DFT results

gaseous Ge(allyl)Cl3, name: (allyl)trichlorogermane / binary-encounter-Bethe (BEB) theory on Hartree-Fock orbitals with an ωB97M-V threshold (remark: not checked against measurements) / Maxwell-averaged electron ionisation rate coefficient ⟨σv⟩ at Te = 2 eV 3e-16 m³/s / Maxwell-averaged electron ionisation rate coefficient ⟨σv⟩ at Te = 3 eV 2.9e-15 m³/s / Maxwell-averaged electron ionisation rate coefficient ⟨σv⟩ at Te = 5 eV 2.1e-14 m³/s / Maxwell-averaged electron ionisation rate coefficient ⟨σv⟩ at Te = 10 eV 1.2e-13 m³/s
gaseous SnCl3(NEtMe), name: trichloro(ethylmethylamido)tin / binary-encounter-Bethe (BEB) theory on Hartree-Fock orbitals with an ωB97M-V threshold (remark: not checked against measurements) / Maxwell-averaged electron ionisation rate coefficient ⟨σv⟩ at Te = 2 eV 3.9e-16 m³/s / Maxwell-averaged electron ionisation rate coefficient ⟨σv⟩ at Te = 3 eV 3.5e-15 m³/s / Maxwell-averaged electron ionisation rate coefficient ⟨σv⟩ at Te = 5 eV 2.5e-14 m³/s / Maxwell-averaged electron ionisation rate coefficient ⟨σv⟩ at Te = 10 eV 1.4e-13 m³/s
gaseous Mn(CO)3, name: tricarbonylmanganese / binary-encounter-Bethe (BEB) theory on Hartree-Fock orbitals with an ωB97M-V threshold (remark: not checked against measurements; Hartree-Fock's electronic state may differ from DFT's) / Maxwell-averaged electron ionisation rate coefficient ⟨σv⟩ at Te = 2 eV 6.9e-16 m³/s / Maxwell-averaged electron ionisation rate coefficient ⟨σv⟩ at Te = 3 eV 3.3e-15 m³/s / Maxwell-averaged electron ionisation rate coefficient ⟨σv⟩ at Te = 5 eV 1.5e-14 m³/s / Maxwell-averaged electron ionisation rate coefficient ⟨σv⟩ at Te = 10 eV 6.7e-14 m³/s
gaseous SiH2Me2, name: dimethylsilane / binary-encounter-Bethe (BEB) theory on Hartree-Fock orbitals with an ωB97M-V threshold (remark: not checked against measurements) / Maxwell-averaged electron ionisation rate coefficient ⟨σv⟩ at Te = 2 eV 1.5e-16 m³/s / Maxwell-averaged electron ionisation rate coefficient ⟨σv⟩ at Te = 3 eV 1.5e-15 m³/s / Maxwell-averaged electron ionisation rate coefficient ⟨σv⟩ at Te = 5 eV 1.2e-14 m³/s / Maxwell-averaged electron ionisation rate coefficient ⟨σv⟩ at Te = 10 eV 6.6e-14 m³/s
gaseous MoSCl3, name: trichlorosulfidomolybdenum / binary-encounter-Bethe (BEB) theory on Hartree-Fock orbitals with an ωB97M-V threshold (remark: not checked against measurements; Hartree-Fock's electronic state may differ from DFT's) / Maxwell-averaged electron ionisation rate coefficient ⟨σv⟩ at Te = 2 eV 3e-16 m³/s / Maxwell-averaged electron ionisation rate coefficient ⟨σv⟩ at Te = 3 eV 2.7e-15 m³/s / Maxwell-averaged electron ionisation rate coefficient ⟨σv⟩ at Te = 5 eV 2e-14 m³/s / Maxwell-averaged electron ionisation rate coefficient ⟨σv⟩ at Te = 10 eV 1.1e-13 m³/s
gaseous n-C5H12, name: pentane / binary-encounter-Bethe (BEB) theory on Hartree-Fock orbitals with an ωB97M-V threshold (remark: not checked against measurements) / Maxwell-averaged electron ionisation rate coefficient ⟨σv⟩ at Te = 2 eV 1.6e-16 m³/s / Maxwell-averaged electron ionisation rate coefficient ⟨σv⟩ at Te = 3 eV 1.7e-15 m³/s / Maxwell-averaged electron ionisation rate coefficient ⟨σv⟩ at Te = 5 eV 1.4e-14 m³/s / Maxwell-averaged electron ionisation rate coefficient ⟨σv⟩ at Te = 10 eV 8.5e-14 m³/s
gaseous NbF5(CO), name: carbonylpentafluoroniobium / binary-encounter-Bethe (BEB) theory on Hartree-Fock orbitals with an ωB97M-V threshold (remark: not checked against measurements; its ionization threshold is unsure; Hartree-Fock's electronic state may differ from DFT's) / Maxwell-averaged electron ionisation rate coefficient ⟨σv⟩ at Te = 2 eV 1e-17 m³/s / Maxwell-averaged electron ionisation rate coefficient ⟨σv⟩ at Te = 3 eV 2.3e-16 m³/s / Maxwell-averaged electron ionisation rate coefficient ⟨σv⟩ at Te = 5 eV 3.4e-15 m³/s / Maxwell-averaged electron ionisation rate coefficient ⟨σv⟩ at Te = 10 eV 3.4e-14 m³/s
gaseous TeH(vinyl), name: hydrido(vinyl)tellurium / binary-encounter-Bethe (BEB) theory on Hartree-Fock orbitals with an ωB97M-V threshold (remark: not checked against measurements) / Maxwell-averaged electron ionisation rate coefficient ⟨σv⟩ at Te = 2 eV 7e-16 m³/s / Maxwell-averaged electron ionisation rate coefficient ⟨σv⟩ at Te = 3 eV 4.2e-15 m³/s / Maxwell-averaged electron ionisation rate coefficient ⟨σv⟩ at Te = 5 eV 2.1e-14 m³/s / Maxwell-averaged electron ionisation rate coefficient ⟨σv⟩ at Te = 10 eV 9e-14 m³/s
gaseous Ni(OAc)2, name: bis(acetato)nickel / binary-encounter-Bethe (BEB) theory on Hartree-Fock orbitals with an ωB97M-V threshold (remark: not checked against measurements; Hartree-Fock's electronic state may differ from DFT's; a ground state's spin is unsure) / Maxwell-averaged electron ionisation rate coefficient ⟨σv⟩ at Te = 2 eV 1.9e-16 m³/s / Maxwell-averaged electron ionisation rate coefficient ⟨σv⟩ at Te = 3 eV 1.8e-15 m³/s / Maxwell-averaged electron ionisation rate coefficient ⟨σv⟩ at Te = 5 eV 1.4e-14 m³/s / Maxwell-averaged electron ionisation rate coefficient ⟨σv⟩ at Te = 10 eV 8.5e-14 m³/s
gaseous Ir(C5Me5), name: (pentamethylcyclopentadienyl)iridium / binary-encounter-Bethe (BEB) theory on Hartree-Fock orbitals with an ωB97M-V threshold (remark: not checked against measurements; Hartree-Fock's electronic state may differ from DFT's; a ground state's spin is unsure) / Maxwell-averaged electron ionisation rate coefficient ⟨σv⟩ at Te = 2 eV 2.5e-15 m³/s / Maxwell-averaged electron ionisation rate coefficient ⟨σv⟩ at Te = 3 eV 1.2e-14 m³/s / Maxwell-averaged electron ionisation rate coefficient ⟨σv⟩ at Te = 5 eV 5.3e-14 m³/s / Maxwell-averaged electron ionisation rate coefficient ⟨σv⟩ at Te = 10 eV 2.3e-13 m³/s
gaseous MoCpMe, name: (cyclopentadienyl)(methyl)molybdenum / binary-encounter-Bethe (BEB) theory on Hartree-Fock orbitals with an ωB97M-V threshold (remark: not checked against measurements; Hartree-Fock's electronic state may differ from DFT's) / Maxwell-averaged electron ionisation rate coefficient ⟨σv⟩ at Te = 2 eV 1.4e-15 m³/s / Maxwell-averaged electron ionisation rate coefficient ⟨σv⟩ at Te = 3 eV 7.4e-15 m³/s / Maxwell-averaged electron ionisation rate coefficient ⟨σv⟩ at Te = 5 eV 3.6e-14 m³/s / Maxwell-averaged electron ionisation rate coefficient ⟨σv⟩ at Te = 10 eV 1.6e-13 m³/s
gaseous Zr(NH2)3, name: triamidozirconium / binary-encounter-Bethe (BEB) theory on Hartree-Fock orbitals with an ωB97M-V threshold (remark: not checked against measurements; Hartree-Fock's electronic state may differ from DFT's) / Maxwell-averaged electron ionisation rate coefficient ⟨σv⟩ at Te = 2 eV 1.5e-15 m³/s / Maxwell-averaged electron ionisation rate coefficient ⟨σv⟩ at Te = 3 eV 6.5e-15 m³/s / Maxwell-averaged electron ionisation rate coefficient ⟨σv⟩ at Te = 5 eV 2.7e-14 m³/s / Maxwell-averaged electron ionisation rate coefficient ⟨σv⟩ at Te = 10 eV 1.1e-13 m³/s
gaseous CBr2I, name: dibromoiodomethyl radical / binary-encounter-Bethe (BEB) theory on Hartree-Fock orbitals with an ωB97M-V threshold (remark: not checked against measurements) / Maxwell-averaged electron ionisation rate coefficient ⟨σv⟩ at Te = 2 eV 6.4e-16 m³/s / Maxwell-averaged electron ionisation rate coefficient ⟨σv⟩ at Te = 3 eV 4.5e-15 m³/s / Maxwell-averaged electron ionisation rate coefficient ⟨σv⟩ at Te = 5 eV 2.6e-14 m³/s / Maxwell-averaged electron ionisation rate coefficient ⟨σv⟩ at Te = 10 eV 1.2e-13 m³/s
gaseous GeCl3(NC4H8), name: trichloro(pyrrolidino)germane / binary-encounter-Bethe (BEB) theory on Hartree-Fock orbitals with an ωB97M-V threshold (remark: not checked against measurements) / Maxwell-averaged electron ionisation rate coefficient ⟨σv⟩ at Te = 2 eV 3.8e-16 m³/s / Maxwell-averaged electron ionisation rate coefficient ⟨σv⟩ at Te = 3 eV 3.5e-15 m³/s / Maxwell-averaged electron ionisation rate coefficient ⟨σv⟩ at Te = 5 eV 2.6e-14 m³/s / Maxwell-averaged electron ionisation rate coefficient ⟨σv⟩ at Te = 10 eV 1.5e-13 m³/s
gaseous CF3CH2I, name: 1,1,1-trifluoro-2-iodoethane / binary-encounter-Bethe (BEB) theory on Hartree-Fock orbitals with an ωB97M-V threshold (remark: not checked against measurements) / Maxwell-averaged electron ionisation rate coefficient ⟨σv⟩ at Te = 2 eV 3.8e-16 m³/s / Maxwell-averaged electron ionisation rate coefficient ⟨σv⟩ at Te = 3 eV 2.7e-15 m³/s / Maxwell-averaged electron ionisation rate coefficient ⟨σv⟩ at Te = 5 eV 1.6e-14 m³/s / Maxwell-averaged electron ionisation rate coefficient ⟨σv⟩ at Te = 10 eV 7.6e-14 m³/s
gaseous PH2I, name: iodophosphine / binary-encounter-Bethe (BEB) theory on Hartree-Fock orbitals with an ωB97M-V threshold (remark: not checked against measurements) / Maxwell-averaged electron ionisation rate coefficient ⟨σv⟩ at Te = 2 eV 5e-16 m³/s / Maxwell-averaged electron ionisation rate coefficient ⟨σv⟩ at Te = 3 eV 3.5e-15 m³/s / Maxwell-averaged electron ionisation rate coefficient ⟨σv⟩ at Te = 5 eV 2e-14 m³/s / Maxwell-averaged electron ionisation rate coefficient ⟨σv⟩ at Te = 10 eV 8.6e-14 m³/s
gaseous Ru(C2H4)(CO)3, name: tricarbonyl(ethylene)ruthenium / binary-encounter-Bethe (BEB) theory on Hartree-Fock orbitals with an ωB97M-V threshold (remark: not checked against measurements; Hartree-Fock's electronic state may differ from DFT's) / Maxwell-averaged electron ionisation rate coefficient ⟨σv⟩ at Te = 2 eV 5.6e-16 m³/s / Maxwell-averaged electron ionisation rate coefficient ⟨σv⟩ at Te = 3 eV 3.6e-15 m³/s / Maxwell-averaged electron ionisation rate coefficient ⟨σv⟩ at Te = 5 eV 2.1e-14 m³/s / Maxwell-averaged electron ionisation rate coefficient ⟨σv⟩ at Te = 10 eV 1.1e-13 m³/s
gaseous VH, name: vanadium monohydride / binary-encounter-Bethe (BEB) theory on Hartree-Fock orbitals with an ωB97M-V threshold (remark: not checked against measurements; Hartree-Fock's electronic state may differ from DFT's) / Maxwell-averaged electron ionisation rate coefficient ⟨σv⟩ at Te = 2 eV 8.7e-16 m³/s / Maxwell-averaged electron ionisation rate coefficient ⟨σv⟩ at Te = 3 eV 4.1e-15 m³/s / Maxwell-averaged electron ionisation rate coefficient ⟨σv⟩ at Te = 5 eV 1.6e-14 m³/s / Maxwell-averaged electron ionisation rate coefficient ⟨σv⟩ at Te = 10 eV 5.6e-14 m³/s
gaseous GeH2(iPr), name: dihydrido(isopropyl)germanium / binary-encounter-Bethe (BEB) theory on Hartree-Fock orbitals with an ωB97M-V threshold (remark: not checked against measurements) / Maxwell-averaged electron ionisation rate coefficient ⟨σv⟩ at Te = 2 eV 5.3e-16 m³/s / Maxwell-averaged electron ionisation rate coefficient ⟨σv⟩ at Te = 3 eV 3.4e-15 m³/s / Maxwell-averaged electron ionisation rate coefficient ⟨σv⟩ at Te = 5 eV 1.9e-14 m³/s / Maxwell-averaged electron ionisation rate coefficient ⟨σv⟩ at Te = 10 eV 9.3e-14 m³/s
gaseous Al(NEtMe2), name: (ethyldimethylamine)aluminium / binary-encounter-Bethe (BEB) theory on Hartree-Fock orbitals with an ωB97M-V threshold (remark: not checked against measurements) / Maxwell-averaged electron ionisation rate coefficient ⟨σv⟩ at Te = 2 eV 8e-15 m³/s / Maxwell-averaged electron ionisation rate coefficient ⟨σv⟩ at Te = 3 eV 2.3e-14 m³/s / Maxwell-averaged electron ionisation rate coefficient ⟨σv⟩ at Te = 5 eV 6.7e-14 m³/s / Maxwell-averaged electron ionisation rate coefficient ⟨σv⟩ at Te = 10 eV 1.9e-13 m³/s
gaseous Cu(acac)(N2), name: (acetylacetonato)(dinitrogen)copper / binary-encounter-Bethe (BEB) theory on Hartree-Fock orbitals with an ωB97M-V threshold (remark: not checked against measurements; Hartree-Fock's electronic state may differ from DFT's) / Maxwell-averaged electron ionisation rate coefficient ⟨σv⟩ at Te = 2 eV 4.8e-16 m³/s / Maxwell-averaged electron ionisation rate coefficient ⟨σv⟩ at Te = 3 eV 3.2e-15 m³/s / Maxwell-averaged electron ionisation rate coefficient ⟨σv⟩ at Te = 5 eV 2e-14 m³/s / Maxwell-averaged electron ionisation rate coefficient ⟨σv⟩ at Te = 10 eV 1.1e-13 m³/s
gaseous W(NH2), name: amidotungsten / binary-encounter-Bethe (BEB) theory on Hartree-Fock orbitals with an ωB97M-V threshold (remark: not checked against measurements; Hartree-Fock's electronic state may differ from DFT's; a ground state's spin is unsure) / Maxwell-averaged electron ionisation rate coefficient ⟨σv⟩ at Te = 2 eV 1.2e-15 m³/s / Maxwell-averaged electron ionisation rate coefficient ⟨σv⟩ at Te = 3 eV 5.6e-15 m³/s / Maxwell-averaged electron ionisation rate coefficient ⟨σv⟩ at Te = 5 eV 2.4e-14 m³/s / Maxwell-averaged electron ionisation rate coefficient ⟨σv⟩ at Te = 10 eV 8.5e-14 m³/s
gaseous HMe-amd, name: N,N'-dimethylacetamidine / binary-encounter-Bethe (BEB) theory on Hartree-Fock orbitals with an ωB97M-V threshold (remark: not checked against measurements) / Maxwell-averaged electron ionisation rate coefficient ⟨σv⟩ at Te = 2 eV 4.4e-16 m³/s / Maxwell-averaged electron ionisation rate coefficient ⟨σv⟩ at Te = 3 eV 3e-15 m³/s / Maxwell-averaged electron ionisation rate coefficient ⟨σv⟩ at Te = 5 eV 1.8e-14 m³/s / Maxwell-averaged electron ionisation rate coefficient ⟨σv⟩ at Te = 10 eV 9.5e-14 m³/s
gaseous ZrCl3(NEtMe), name: trichloro(ethylmethylamido)zirconium / binary-encounter-Bethe (BEB) theory on Hartree-Fock orbitals with an ωB97M-V threshold (remark: not checked against measurements; Hartree-Fock's electronic state may differ from DFT's) / Maxwell-averaged electron ionisation rate coefficient ⟨σv⟩ at Te = 2 eV 3.8e-16 m³/s / Maxwell-averaged electron ionisation rate coefficient ⟨σv⟩ at Te = 3 eV 3.5e-15 m³/s / Maxwell-averaged electron ionisation rate coefficient ⟨σv⟩ at Te = 5 eV 2.6e-14 m³/s / Maxwell-averaged electron ionisation rate coefficient ⟨σv⟩ at Te = 10 eV 1.5e-13 m³/s